Calculated properties

crystal & symmetry & method & result \\
\hline
rhombohedral Ag₂TcBr₆ & #148 & r²SCAN+rVV10 & per-atom electron population of the occupied Ag(4d) states 9.9; mean energy of the filled silver 4d states measured from the valence band edge -2.05 eV; per-atom electron population of the occupied Tc(4d) states 5.3; mean energy of the filled technetium 4d states measured from the valence band edge -3.15 eV; per-atom electron population of the occupied Br(4p) states 5.3; mean energy of the filled bromine 4p states measured from the valence band edge -2.54 eV \\
rhombohedral LaPd₄CuZn₂ & #166 & r²SCAN & per-atom electron population of the occupied Cu(3d) states 9.8; centre of gravity of the occupied Cu 3d states with respect to the Fermi energy -2.56 eV; per-atom electron population of the occupied Zn(3d) states 10; centre of gravity of the occupied Zn 3d states with respect to the Fermi energy -7.33 eV \\
orthorhombic Pd₆Ag₅Bi & #65 & r²SCAN & per-atom electron population of the occupied Pd(4d) states 9.5; centre of gravity of the occupied Pd 4d states with respect to the Fermi energy -2.30 eV; per-atom electron population of the occupied Ag(4d) states 9.8; centre of gravity of the occupied Ag 4d states with respect to the Fermi energy -4.33 eV; per-atom electron population of the occupied Bi(6s) states 1.7; centre of gravity of the occupied Bi 6s states with respect to the Fermi energy -11.50 eV \\
Fe7Al2 & P-3m1 & r²SCAN & per-atom electron population of the occupied Fe(3d) states 6.8; centre of gravity of the occupied Fe 3d states with respect to the Fermi energy -2.48 eV; per-atom electron population of the occupied Al(3p) states 2.7; centre of gravity of the occupied Al 3p states with respect to the Fermi energy -3.66 eV \\
orthorhombic La₄AuSn₈ & #25 & r²SCAN & per-atom electron population of the occupied La(5d) states 2.2; centre of gravity of the occupied La 5d states with respect to the Fermi energy -1.96 eV; per-atom electron population of the occupied La(4f) states 0.1; centre of gravity of the occupied La 4f states with respect to the Fermi energy -1.37 eV; per-atom electron population of the occupied Au(5d) states 9.6; centre of gravity of the occupied Au 5d states with respect to the Fermi energy -5.28 eV \\
monoclinic Ba₂Ag₃Sb₅ & #15 & r²SCAN+rVV10 & per-atom electron population of the occupied Sb(5p) states 3.8; centre of gravity of the occupied Sb 5p states with respect to the Fermi energy -2.85 eV \\
orthorhombic Gd₃BiO₄Br₄ & #38 & r²SCAN+rVV10 & per-atom electron population of the occupied Gd(5d) states 1.2; mean energy of the filled gadolinium 5d states measured from the valence band edge -2.61 eV; per-atom electron population of the occupied Gd(4f) states 7.1; mean energy of the filled gadolinium 4f states measured from the valence band edge -2.98 eV; per-atom electron population of the occupied Bi(6s) states 1.8; mean energy of the filled bismuth 6s states measured from the valence band edge -8.05 eV \\
hexagonal Sc₆Sb₂P & #189 & r²SCAN & per-atom electron population of the occupied Sc(3d) states 2.0; centre of gravity of the occupied Sc 3d states with respect to the Fermi energy -1.54 eV; per-atom electron population of the occupied Sb(5s) states 1.5; centre of gravity of the occupied Sb 5s states with respect to the Fermi energy -10.05 eV; per-atom electron population of the occupied Sb(5p) states 4.0; centre of gravity of the occupied Sb 5p states with respect to the Fermi energy -3.33 eV \\
orthorhombic Ti₅RhIr₆ & #71 & r²SCAN & per-atom electron population of the occupied Ti(3d) states 2.8; centre of gravity of the occupied Ti 3d states with respect to the Fermi energy -3.08 eV; per-atom electron population of the occupied Rh(4d) states 8.2; centre of gravity of the occupied Rh 4d states with respect to the Fermi energy -3.08 eV; per-atom electron population of the occupied Ir(5d) states 8.0; centre of gravity of the occupied Ir 5d states with respect to the Fermi energy -3.58 eV \\
orthorhombic LaCu₃In₂ & #65 & r²SCAN & per-atom electron population of the occupied In(5s) states 1.1; centre of gravity of the occupied In 5s states with respect to the Fermi energy -5.95 eV; per-atom electron population of the occupied In(5p) states 2.4; centre of gravity of the occupied In 5p states with respect to the Fermi energy -2.79 eV \\
monoclinic Pd₈As₂Se & #12 & r²SCAN & per-atom electron population of the occupied Se(4p) states 4.3; centre of gravity of the occupied Se 4p states with respect to the Fermi energy -5.08 eV \\
half-Heusler NbRhSn & - & r²SCAN & per-atom electron population of the occupied Nb(4d) states 4.1; mean energy of the filled niobium 4d states measured from the valence band edge -1.84 eV; per-atom electron population of the occupied Rh(4d) states 8.3; mean energy of the filled rhodium 4d states measured from the valence band edge -2.82 eV; per-atom electron population of the occupied Sn(5s) states 1.3; mean energy of the filled tin 5s states measured from the valence band edge -7.56 eV \\